We ran transition-state theory on RPBE//r2SCAN+rVV10 on the reaction TaCl5 → TaCl4* + Cl* (dissociative adsorption) on bare Ru(0001) (1.01 nm² cell) (remark: r2SCAN+rVV10 missed its lab check on barriers) and found that its base-10 logarithm of the rate constant (s⁻¹) at 100 °C, with the adsorbed state as the initial state is 10.7, its base-10 logarithm of the rate constant (s⁻¹) at 200 °C, with the adsorbed state as the initial state is 11.0, its base-10 logarithm of the rate constant (s⁻¹) at 300 °C, with the adsorbed state as the initial state is 11.3 and its base-10 logarithm of the rate constant (s⁻¹) at 400 °C, with the adsorbed state as the initial state is 11.5. When the etch step (*CH2)2(*O)SiF + HF(g) + H2O(g) → (*CH2)(*O)SiF2 + *CH3 + H2O(g) (HF breaking the Si-C back bond, with H2O as the proton's relay; CH2 in place of two of the site's O neighbours) on OH-terminated α-cristobalite SiO2(101) (4.9 single silanols/nm²) (cell area 1.63 nm²) is calculated with transition-state theory on ωB97M-V//r2SCAN+rVV10 (remark: r2SCAN+rVV10 missed its lab check on barriers), the base-10 logarithm of the forward rate constant in s⁻¹ at 25 °C, with the adsorbed state as the initial state is -24.8, the base-10 logarithm of the forward rate constant in s⁻¹ at 250 °C, with the adsorbed state as the initial state is -9.0 and the base-10 logarithm of the forward rate constant in s⁻¹ at 600 °C, with the adsorbed state as the initial state is -0.6.